Calculated properties

Formula, Symmetry, Theory, Result
triclinic PtSi3As2, P1, r²SCAN, elastic stiffness constant C24 -27.0 GPa; elastic stiffness constant C25 -22.5 GPa; elastic stiffness constant C26 10.4 GPa; elastic stiffness constant C34 14.9 GPa; elastic stiffness constant C35 13.2 GPa; elastic stiffness constant C36 -6.6 GPa
orthorhombic LaAgZn, Imm2, r²SCAN, elastic stiffness constant C44 14.5 GPa; elastic stiffness constant C55 20.3 GPa; elastic stiffness constant C66 14.5 GPa
V2NiRh5, I4/mmm, r²SCAN, elastic stiffness constant C11 504 GPa; elastic stiffness constant C12 103 GPa; elastic stiffness constant C13 195 GPa; elastic stiffness constant C33 401 GPa; elastic stiffness constant C44 189 GPa; elastic stiffness constant C66 109 GPa
InGa2MoO6, C2/c, r2SCAN+U, elastic stiffness constant C46 8.8 GPa
monoclinic RbLi7Si2O8, C2/m, r²SCAN, elastic stiffness constant C46 2.4 GPa
monoclinic La6Bi2SbSe3, C2/m, r2SCAN+rVV10, elastic stiffness constant C44 67.4 GPa; elastic stiffness constant C55 27.1 GPa; elastic stiffness constant C66 24.5 GPa; elastic stiffness constant C15 20.2 GPa; elastic stiffness constant C25 -10.8 GPa; elastic stiffness constant C35 -8.1 GPa
orthorhombic EuI2, Pnma, r2SCAN+rVV10, elastic stiffness constant C44 7.3 GPa; elastic stiffness constant C55 10.4 GPa; elastic stiffness constant C66 13.9 GPa
monoclinic C11H17NO, C2, r2SCAN+rVV10, elastic stiffness constant C46 -0.8 GPa
Y5ScAu6, Immm, r²SCAN, elastic stiffness constant C11 138 GPa; elastic stiffness constant C12 78.7 GPa; elastic stiffness constant C13 73.0 GPa; elastic stiffness constant C22 138 GPa; elastic stiffness constant C23 77.6 GPa; elastic stiffness constant C33 133 GPa
monoclinic Pd3Cu2Ga4, C2/m, r²SCAN, elastic stiffness constant C44 45.1 GPa; elastic stiffness constant C55 23.1 GPa; elastic stiffness constant C66 43.1 GPa; elastic stiffness constant C15 -7.1 GPa; elastic stiffness constant C25 3.7 GPa; elastic stiffness constant C35 -4.4 GPa
monoclinic Al2(SO4)(OH)3Cl·6H2O, C2/c, r2SCAN+rVV10, elastic stiffness constant C46 6.5 GPa
triclinic C15H8ClFO2, P-1, r2SCAN+rVV10, elastic stiffness constant C45 0.9 GPa; elastic stiffness constant C46 0.2 GPa; elastic stiffness constant C56 -2.6 GPa
monoclinic Ba2YIn2Bi4, C2/m, r2SCAN+rVV10, elastic stiffness constant C11 48.0 GPa; elastic stiffness constant C12 25.3 GPa; elastic stiffness constant C13 28.2 GPa; elastic stiffness constant C22 58.5 GPa; elastic stiffness constant C23 31.7 GPa; elastic stiffness constant C33 34.9 GPa
triclinic C6H8AgIN2, P-1, r2SCAN+rVV10, elastic stiffness constant C45 0.7 GPa; elastic stiffness constant C46 1.2 GPa; elastic stiffness constant C56 1.0 GPa
monoclinic BaMgB2O5, P21/c, r²SCAN, elastic stiffness constant C44 53.7 GPa; elastic stiffness constant C55 22.3 GPa; elastic stiffness constant C66 18.3 GPa; elastic stiffness constant C15 -3.3 GPa; elastic stiffness constant C25 -11.1 GPa; elastic stiffness constant C35 -8.6 GPa
rhombohedral V3Ru4Ge, R-3m, r²SCAN, elastic stiffness constant C11 397 GPa; elastic stiffness constant C12 172 GPa; elastic stiffness constant C13 173 GPa; elastic stiffness constant C33 425 GPa; elastic stiffness constant C44 105 GPa; elastic stiffness constant C14 -13.4 GPa
triclinic C8H11NO3S2, P-1, r2SCAN+rVV10, elastic stiffness constant C24 -4.3 GPa; elastic stiffness constant C25 -0.1 GPa; elastic stiffness constant C26 -0.2 GPa; elastic stiffness constant C34 0.9 GPa; elastic stiffness constant C35 -1.0 GPa; elastic stiffness constant C36 -0.4 GPa
orthorhombic SrCa2Cu, Cmcm, r²SCAN, elastic stiffness constant C44 0.4 GPa; elastic stiffness constant C55 13.5 GPa; elastic stiffness constant C66 11.0 GPa
orthorhombic LuPt, Pnma, r²SCAN, elastic stiffness constant C11 136 GPa; elastic stiffness constant C12 111 GPa; elastic stiffness constant C13 84.0 GPa; elastic stiffness constant C22 178 GPa; elastic stiffness constant C23 124 GPa; elastic stiffness constant C33 175 GPa
monoclinic In2ThBr6, C2/c, r2SCAN+rVV10, elastic stiffness constant C44 8.9 GPa; elastic stiffness constant C55 7.4 GPa; elastic stiffness constant C66 8.2 GPa; elastic stiffness constant C15 4.4 GPa; elastic stiffness constant C25 -4.4 GPa; elastic stiffness constant C35 -0.8 GPa
orthorhombic CoIr, Pnma, r²SCAN, elastic stiffness constant C11 485 GPa; elastic stiffness constant C12 172 GPa; elastic stiffness constant C13 182 GPa; elastic stiffness constant C22 489 GPa; elastic stiffness constant C23 174 GPa; elastic stiffness constant C33 389 GPa
orthorhombic CuInHfTe2Se, Cmcm, r2SCAN+rVV10, elastic stiffness constant C44 22.8 GPa; elastic stiffness constant C55 23.7 GPa; elastic stiffness constant C66 31.9 GPa
monoclinic K2Ti2O5, C2/m, r²SCAN, elastic stiffness constant C11 116 GPa; elastic stiffness constant C12 83.1 GPa; elastic stiffness constant C13 32.6 GPa; elastic stiffness constant C22 148 GPa; elastic stiffness constant C23 50.8 GPa; elastic stiffness constant C33 80.2 GPa
LaPdSb2, P4/nmm, r2SCAN+rVV10, elastic stiffness constant C11 120 GPa; elastic stiffness constant C12 51.5 GPa; elastic stiffness constant C13 51.0 GPa; elastic stiffness constant C33 100 GPa; elastic stiffness constant C44 27.6 GPa; elastic stiffness constant C66 35.2 GPa
tetragonal HfPd6In, P4/mmm, r²SCAN, elastic stiffness constant C11 242 GPa; elastic stiffness constant C12 144 GPa; elastic stiffness constant C13 139 GPa; elastic stiffness constant C33 237 GPa; elastic stiffness constant C44 90.5 GPa; elastic stiffness constant C66 92.7 GPa
Mo5RhIr4, P4/mmm, r²SCAN, elastic stiffness constant C11 656 GPa; elastic stiffness constant C12 93.5 GPa; elastic stiffness constant C13 218 GPa; elastic stiffness constant C33 548 GPa; elastic stiffness constant C44 224 GPa; elastic stiffness constant C66 98.2 GPa
AgSbSe2, C2/c, r²SCAN, elastic stiffness constant C11 63.2 GPa; elastic stiffness constant C12 26.2 GPa; elastic stiffness constant C13 28.4 GPa; elastic stiffness constant C22 49.7 GPa; elastic stiffness constant C23 14.7 GPa; elastic stiffness constant C33 87.0 GPa
monoclinic Sr2In2O5, C2/m, r²SCAN, elastic stiffness constant C44 58.4 GPa; elastic stiffness constant C55 37.1 GPa; elastic stiffness constant C66 77.5 GPa; elastic stiffness constant C15 16.8 GPa; elastic stiffness constant C25 -9.3 GPa; elastic stiffness constant C35 -3.3 GPa
SrInBi, Pnma, r2SCAN+rVV10, elastic stiffness constant C11 36.5 GPa; elastic stiffness constant C12 20.5 GPa; elastic stiffness constant C13 22.1 GPa; elastic stiffness constant C22 53.8 GPa; elastic stiffness constant C23 31.5 GPa; elastic stiffness constant C33 44.3 GPa
Ba2Y2O5, C2/m, r²SCAN, elastic stiffness constant C44 58.7 GPa; elastic stiffness constant C55 56.0 GPa; elastic stiffness constant C66 50.7 GPa; elastic stiffness constant C15 -3.5 GPa; elastic stiffness constant C25 2.4 GPa; elastic stiffness constant C35 19.6 GPa
YbPdIn, P-62m, r²SCAN, elastic stiffness constant C11 115 GPa; elastic stiffness constant C12 64.8 GPa; elastic stiffness constant C13 68.0 GPa; elastic stiffness constant C33 88.3 GPa; elastic stiffness constant C44 39.7 GPa
Fe(CO3)(SO4), P-1, r2SCAN+U+rVV10, elastic stiffness constant C45 0.2 GPa; elastic stiffness constant C46 -0.7 GPa; elastic stiffness constant C56 -0.8 GPa